Crystal, Case, Functional, Remark, Result
a-SiO₂ with a surface OH coverage of 4.1 per nm², "reaction O-H* + CoCp2 → O-Co(C5H5)* + CpH (CoCp2 = bis(cyclopentadienyl)cobalt) at a full inhibitor layer of acetic acid (bound by AcOH + OH* → C2H3O2* + H2O; 3.4 per nm²), less one molecule per cell,, 1.45 nm² supercell, gas pressure 10 Pa", transition-state theory on optB88-vdW//r2SCAN+rVV10, not checked against measurements; its electronic state is in doubt; one patch of a glass that a learned potential made; the slab has a lower form; with estimated vibrations, "log10 of the net rate per site in s⁻¹ at 150 °C, ignoring competing reactions -9.0; log10 of the net rate per site in s⁻¹ at 250 °C, ignoring competing reactions -7.5; log10 of the net rate per site in s⁻¹ at 350 °C, ignoring competing reactions -6.4"
AlN(0001) slab in which three of every four top aluminum atoms carry NH₂ and the fourth carries NH₃, "reaction Mo(PhEt)2 → Mo(PhEt)* + PhEt (Mo(PhEt)2 = bis(ethylbenzene)molybdenum), 1.00 nm² supercell, gas pressure 10 Pa", transition-state theory on r2SCAN+rVV10, "this method missed its lab check on sticking probabilities; a lower path may exist; a structure isn't fully relaxed; from a constrained structure, not a true saddle; the polar slab has an unscreened field; with estimated vibrations", "log10 of the net rate per site in s⁻¹ at 150 °C, ignoring competing reactions -10.6; log10 of the net rate per site in s⁻¹ at 250 °C, ignoring competing reactions -9.2; log10 of the net rate per site in s⁻¹ at 350 °C, ignoring competing reactions -8.1; log10 of the net rate per site in s⁻¹ at 450 °C, ignoring competing reactions -7.4"